orthorhombic RbBaGaTe3 (Cmcm, orthorhombic)
functional: r2SCAN+rVV10
EFG tensor eigenvalue Vzz for Rb: -1.19 ×10²¹ V/m²
Rb-site field-gradient asymmetry parameter: 0.86
size of the Rb NMR quadrupolar coupling CQ: 3.83 MHz
frequency of the uppermost Rb NQR line: 2.14 MHz
EFG tensor eigenvalue Vzz for Ba: -5.28 ×10²¹ V/m²
Ba-site field-gradient asymmetry parameter: 0.66

Sc4AlC2Sb (P-6m2)
functional: r2SCAN meta-GGA
EFG tensor eigenvalue Vzz for Al: -6.05 ×10²¹ V/m²
Al-site field-gradient asymmetry parameter: 0.00
size of the Al NMR quadrupolar coupling CQ: 21.4 MHz
frequency of the uppermost Al NQR line: 6.43 MHz
EFG tensor eigenvalue Vzz for C: 0.51 ×10²¹ V/m²
C-site field-gradient asymmetry parameter: 0.00

rhombohedral NiSnBi (R-3m, rhombohedral)
functional: r2SCAN+rVV10
EFG tensor eigenvalue Vzz for Bi: 22.3 ×10²¹ V/m²
Bi-site field-gradient asymmetry parameter: 0.00
size of the Bi NMR quadrupolar coupling CQ: 228 MHz
frequency of the uppermost Bi NQR line: 38.0 MHz

monoclinic ordered CeW0.5Mo0.5N3 (P2_1/c, monoclinic)
functional: r2SCAN meta-GGA
EFG tensor eigenvalue Vzz for W: -6.87 ×10²¹ V/m²
W-site field-gradient asymmetry parameter: 0.34
EFG tensor eigenvalue Vzz for Mo: -3.60 ×10²¹ V/m²
Mo-site field-gradient asymmetry parameter: 0.29
size of the Mo NMR quadrupolar coupling CQ: 1.92 MHz
frequency of the uppermost Mo NQR line: 0.566 MHz

monoclinic NaMoO3F (P2_1/m, monoclinic)
functional: r2SCAN meta-GGA
EFG tensor eigenvalue Vzz for Na: 0.63 ×10²¹ V/m²
Na-site field-gradient asymmetry parameter: 0.03
size of the Na NMR quadrupolar coupling CQ: 1.59 MHz
frequency of the uppermost Na NQR line: 0.795 MHz
EFG tensor eigenvalue Vzz for Mo: 8.26 ×10²¹ V/m²
Mo-site field-gradient asymmetry parameter: 0.97

trigonal RbCdSnBr6 (P-31c, trigonal)
functional: r2SCAN+rVV10
EFG tensor eigenvalue Vzz for Rb: -1.43 ×10²¹ V/m²
Rb-site field-gradient asymmetry parameter: 0.02
size of the Rb NMR quadrupolar coupling CQ: 4.61 MHz
frequency of the uppermost Rb NQR line: 2.31 MHz
EFG tensor eigenvalue Vzz for Cd: -0.21 ×10²¹ V/m²
Cd-site field-gradient asymmetry parameter: 0.03

monoclinic C7H3N2O6Rb (C2/c, monoclinic)
functional: r2SCAN+rVV10
EFG tensor eigenvalue Vzz for Rb: 5.61 ×10²¹ V/m²
Rb-site field-gradient asymmetry parameter: 0.09
size of the Rb NMR quadrupolar coupling CQ: 18.1 MHz
frequency of the uppermost Rb NQR line: 9.06 MHz
EFG tensor eigenvalue Vzz for N: -2.36 ×10²¹ V/m²
N-site field-gradient asymmetry parameter: 0.06

monoclinic NbV2S6 (C2/m, monoclinic)
functional: r2SCAN+rVV10
EFG tensor eigenvalue Vzz for Nb: -6.51 ×10²¹ V/m²
Nb-site field-gradient asymmetry parameter: 0.24
size of the Nb NMR quadrupolar coupling CQ: 50.4 MHz
frequency of the uppermost Nb NQR line: 8.36 MHz
EFG tensor eigenvalue Vzz for V: -3.67 ×10²¹ V/m²
V-site field-gradient asymmetry parameter: 0.26

orthorhombic Ca2Pd2Pt6P (Amm2, orthorhombic)
functional: r2SCAN meta-GGA
EFG tensor eigenvalue Vzz for Ca: 1.50 ×10²¹ V/m²
Ca-site field-gradient asymmetry parameter: 0.33
size of the Ca NMR quadrupolar coupling CQ: 1.48 MHz
frequency of the uppermost Ca NQR line: 0.313 MHz
EFG tensor eigenvalue Vzz for P: -3.00 ×10²¹ V/m²
P-site field-gradient asymmetry parameter: 0.90

rhombohedral Mn4Cr3Se8 (R-3m, rhombohedral)
functional: r2SCAN meta-GGA
EFG tensor eigenvalue Vzz for Cr: -1.44 ×10²¹ V/m²
Cr-site field-gradient asymmetry parameter: 0.05
size of the Cr NMR quadrupolar coupling CQ: 5.22 MHz
frequency of the uppermost Cr NQR line: 2.61 MHz

tetragonal lithium nitridovanadate (P4_2/nmc, tetragonal)
functional: r2SCAN meta-GGA
EFG tensor eigenvalue Vzz for V: 1.60 ×10²¹ V/m²
V-site field-gradient asymmetry parameter: 0.00
size of the V NMR quadrupolar coupling CQ: 2.02 MHz
frequency of the uppermost V NQR line: 0.432 MHz
EFG tensor eigenvalue Vzz for N: 1.08 ×10²¹ V/m²
N-site field-gradient asymmetry parameter: 0.57

tetragonal Zr4SiTe2 (I4/mcm, tetragonal)
functional: r2SCAN meta-GGA
EFG tensor eigenvalue Vzz for Te: -11.8 ×10²¹ V/m²
Te-site field-gradient asymmetry parameter: 0.13